Calculated properties

low-cristobalite SiO2 (101) facet terminated by single silanols at 4.9/nm², O atom (bonded to C and Hf; one of 4 alike) of intact adsorbed Hf(OEt)4, adsorbed at an areal density of 0.61/nm² by PBEsol ΔSCF on r2SCAN+rVV10 geometries (remark: its lab check passed, but had no case like this; at best metastable, as a reacted form is lower) → E_B(O 1s) (adsorbate-free surface E_vac = 0, calibrated to one experimental line) 536.68 eV, ΔBE(O 1s) vs. the substrate peak -1.26 eV
bare, unpassivated (-111) surface of the monoclinic polymorph of HfO2, O atom (bonded to Mo) of intact adsorbed MoO2Cl2, adsorbed at an areal density of 0.76/nm² by r2SCAN ΔSCF on r2SCAN+rVV10 geometries (remark: its lab check passed, but had no case like this) → E_B(O 1s) (adsorbate-free surface E_vac = 0, calibrated to one experimental line) 536.17 eV, ΔBE(O 1s) vs. the substrate peak 0.69 eV, O 1s core-level shift excluding final-state screening, relative to the same line of the substrate 1.04 eV, final-state contribution to the O 1s core-level shift relative to the substrate peak -0.35 eV